Simulation summary

| compound | symmetry | case | theory | remark | result |
|---|---|---|---|---|---|
| sinoite (Si2N2O) | - | Ti substitutional on Si, Q = -2, S = 1, ~C1 | PBEsol on HSE06 geometries | this charge is never the stable one; the ground state is unsure | net spin on all the N atoms 0.27 electrons; net spin on all the O atoms 0.09 electrons; net spin on all the Si atoms 0.19 electrons; net spin on all the Ti atoms 1.45 electrons |
| beta-Si3N4 | P63/m | Pt on Si's site, charge -3, spin 1/2, about C1 symmetry | HSE06 | - | net spin on all the N atoms 0.33 electrons; net spin on all the Pt atoms 0.60 electrons; net spin on all the Si atoms 0.07 electrons |
| diamond cubic Si | Fd-3m | interstitial N next to interstitial O, charge 0, spin 1/2, about Cs symmetry | r2SCAN on HSE06 geometries | this charge is never the stable one | net spin on all the N atoms 0.02 electrons; net spin on all the O atoms 0.01 electrons; net spin on all the Si atoms 0.96 electrons |
| cassiterite (SnO2) | - | N substitutional on O, charge state +1, S = 1, approximately Cs symmetry | HSE06 | this charge is never the stable one | net spin on all the N atoms 1.67 electrons; net spin on all the O atoms 0.34 electrons; net spin on all the Sn atoms -0.01 electrons |
| wurtzite ZnO | P6_3mc | N substitutional on O complexed with a Zn monovacancy, -2 charge state, S = 1/2, symmetry close to Cs | DD-PBE0 on HSE06 geometries | - | net spin on all the N atoms 0.90 electrons; net spin on all the O atoms 0.06 electrons; net spin on all the Zn atoms 0.04 electrons |
| α-quartz SiO2 | P3221 | N on O's site next to P on Si's site, charge +1, spin 1/2, about C1 symmetry | HSE06 | - | net spin on all the N atoms 0.85 electrons; net spin on all the O atoms 0.14 electrons; net spin on all the P atoms 0.01 electrons; net spin on all the Si atoms 0.00 electrons |
| anatase (TiO2) | - | N substitutional on O, +2 charge state, S = 1/2, symmetry close to Cs | PBEsol on HSE06 geometries | this charge is never the stable one | net spin on all the N atoms 0.64 electrons; net spin on all the O atoms 0.36 electrons; net spin on all the Ti atoms 0.00 electrons |
| monoclinic ZrO2 | - | N interstitial defect, q = 0, S = 1/2, approximately C1 symmetry | DD-PBE0 on HSE06 geometries | this charge is never the stable one | net spin on all the N atoms 0.69 electrons; net spin on all the O atoms 0.32 electrons; net spin on all the Zr atoms -0.01 electrons |
| bixbyite Y2O3 | - | N substitutional on O, q = 0, S = 1/2, approximately C1 symmetry | DD-PBE0 on HSE06 geometries | - | net spin on all the N atoms 0.87 electrons; net spin on all the O atoms 0.10 electrons; net spin on all the Y atoms 0.03 electrons |